* baddeleyite (zirconium oxide), Zr-site vacancy (V_Zr), charge -3, spin 1/2, about C1 symmetry, nucleus: Zr with 7 O at 1.96 to 2.32 Å, 4.68 Å from the atom with the most spin: hybrid DFT (HSE06) (remark: this charge is never the stable one; the isotropic part is numerically unsure by about 3 MHz; the isotropic part lacks core polarization) ⁹¹Zr Fermi contact term A_iso -1.51 MHz